Simulation summary

- reaction Ru(cymene)* + O* → Ru(cyclo[C(C(CH3)2)CHCHC(CH3)CHCH])* + OH* on Ru(0001), cymene: p-cymene: optB88-vdW//rev-vdW-DF2 (remark: this method puts whole depositions too far uphill) surface reaction energy ΔE, each adsorbate in its own cell 0.52 eV
- pristine Mo(110), reaction CHO2* → H* + CO2 at a full inhibitor layer of HCOOH (bound by HCOOH → CHO2* + ½ H2; 7.2 per nm²), supercell area of 1.54 nm²: r2SCAN+rVV10 (remark: this method missed its lab check on layers' densities and losses) ΔE_rxn to the adsorbed products 0.63 eV, reaction energy ΔE, products fully separated 2.00 eV, E_des of the gaseous product 1.36 eV